r2SCAN+rVV10 shifted to the HSE06 gap run on trigonal Br6NaRbTe (P312, no. 149) finished: threshold energy for direct absorption of 1 per micrometer = 3.27 eV, theoretical offset of the absorption onset above the band gap = 0.01 eV, threshold energy for direct absorption of 10 per micrometer = 3.34 eV, direct absorption coefficient at 589 nm = 0.00 per μm, maximum theoretical PV efficiency for a 0.5-micrometer-thick absorber (direct absorption only) = 2.4 %
r2SCAN shifted to the HSE06 gap run on MgGeIrO6 (P-31c) finished: long-wavelength refractive index = 2.79, electronic dielectric constant = 7.79, refractive index at 589 nm = 3.92, birefringence in the long-wavelength limit = 0.512, refractive-index anisotropy at 589 nm = 1.105, threshold energy for direct absorption of 1 per micrometer = 1.63 eV